[DFT (PBEsol)] GaHKSb in R3m, #160 (remark: doubtful): static dielectric constant ε0 = 12.0
[DFT (PBEsol)] CsK3S2 in P-4m2, #115: static dielectric constant ε0 = 6.8
[DFT (PBEsol)] In2ZrF6 in C2/m, -1% uniaxial strain along [100]: static dielectric constant ε0 = 23.9
[r2SCAN meta-GGA] Al4As4GaInP2 in Cm, #8, (100) biaxial strain, ε∥ = +3%, ε⊥ = 0: static dielectric constant ε0 = 11.7
[r2SCAN meta-GGA] Mo2O8Zr in C2/c, #15: static dielectric constant ε0 = 13.6
[r2SCAN+D3(BJ)] β-NNbO, (010) in-plane biaxial strain of +1%: static dielectric constant ε0 = 29.4
[r2SCAN meta-GGA] AlCa4Ga3O10 in Fmm2, #42: static dielectric constant ε0 = 11.8
[DFT (PBEsol)] K2NiF4-type Ba2O4Zr, (001) in-plane biaxial strain of -1.5%: static dielectric constant ε0 = 35.0
[r2SCAN meta-GGA] CdMg2S2Se2Zn in C2, #5: static dielectric constant ε0 = 7.9
[DFT (PBEsol)] Cs3CdH5 in I4/mcm: static dielectric constant ε0 = 9.2
[r2SCAN meta-GGA] Ca2AuO2Br in R-3m, -1.5% biaxial strain in the (0001) plane: static dielectric constant ε0 = 8.4
[r2SCAN meta-GGA] HfTi3Si2C6 in P3m1, -0.75% biaxial strain in the (0001) plane (remark: doubtful): static dielectric constant ε0 = 21.7
[DFT (PBEsol)] Ag2BaHfS4 in I222, #23 (remark: doubtful): static dielectric constant ε0 = 14.4
[DFT (PBEsol)] Al3InN5Sc in R3m, #160, under uniaxial strain of +2.4% in the [0001] direction: static dielectric constant ε0 = 10.9
[DFT (PBEsol)] Li2SiS3 in Cmc21, at 2 GPa: static dielectric constant ε0 = 6.9
[r2SCAN+D3(BJ)-ATM] GaInP2 in Cmmm, #65: static dielectric constant ε0 = 11.2
[DFT (PBEsol)] CaSnO3 in R-3, +1% biaxial strain in the (0001) plane: static dielectric constant ε0 = 11.3 [measured: unstrained CaSnO3 (perovskite, Pnma): static permittivity 14 (ceramic, 293 K, at 1 MHz)]
[DFT (PBEsol)] BeKSb in P-6m2, #187 (remark: doubtful): static dielectric constant ε0 = 10.5
[DFT (PBEsol)] Pt3Si3Ti2Zr in P3m1, #156, (0001) in-plane biaxial strain of +1%: static dielectric constant ε0 = 22.6
[r2SCAN meta-GGA] Nb3O12Ta3Zr2 in P1, #1: static dielectric constant ε0 = 13.7
[DFT (PBEsol)] K2Zn2STe2 in C2/m: static dielectric constant ε0 = 11.6
[r2SCAN meta-GGA] H8PNF2 in F-43m (remark: doubtful: two programs disagree under PBEsol): static dielectric constant ε0 = 27.4
[DFT (PBEsol)] BiCoTi in F-43m, #216: static dielectric constant ε0 = 33.6
[r2SCAN meta-GGA] AgBaS2SeY in Cmcm, #63: static dielectric constant ε0 = 17.3
[DFT (PBEsol)] AgAlSe4Si in I-4, #82: static dielectric constant ε0 = 9.8
[r2SCAN meta-GGA] CsI5MgRb2 in Immm, #71: static dielectric constant ε0 = 7.8
[r2SCAN meta-GGA] Al4CaO8Sr in F-43m, #216: static dielectric constant ε0 = 10.2
[r2SCAN meta-GGA] Ca2AsN3 in Cmc21: static dielectric constant ε0 = 10.9
[r2SCAN meta-GGA] CdZn3Te4 in P-4m2, +1.6% biaxial strain in the (001) plane: static dielectric constant ε0 = 10.9
[DFT (PBEsol)] IInO6Ra in P312, #149, same cell size and shape as RaAlO6I: static dielectric constant ε0 = 11.3
[r2SCAN meta-GGA] MgZnCuInS4 in I-4, +2.25% shear strain between [001] and [110]: static dielectric constant ε0 = 8.7
[DFT-LDA] I4Na3Tl in Cmmm, #65: static dielectric constant ε0 = 9.3